Within HSE06, CdHg₃Te₄ in Amm2, #38 is found to have a theoretical band gap of 0.20 eV.
Cs4IrS4 in C2/m was studied in HLE17 (remark: not the ground state), where its magnetic moment per atom equals 0.33 μB per atom.
Mg₂NiS₄ in Imma, #74 was studied in r2SCAN, where its E_f equals -0.89 eV per atom.
Within r2SCAN, CaSnTeO₆ in P312, #149 (+2% uniaxial strain along [1-100]) is found to have a mean atomic volume of 13.6 Å³/atom.